Computed values

conversion of the ring species cyclo[C(CHCH₃)CHCHCHCHCH]* to cyclo[C(CHCH₂)CHCHCHCHCH]* with release of H* onto Mo(110) was studied in RPBE//rev-vdW-DF2 (remark: not checked against measurements), where its reaction energy (each species adsorbed separately) equals -0.60 eV.